Computed values

| compound | symmetry | case | theory | remark | ΔE_f [eV] |
|---|---|---|---|---|---|
| lanthanum scandium aluminum oxide La2ScAlO6 | R3 | neutral Al self-interstitial (Al_{i}), 30-site supercell, all Δμ = 0 relative to the elemental phases | HSE06 | doubtful: it includes the strain energy of another functional's geometry | 2.49 |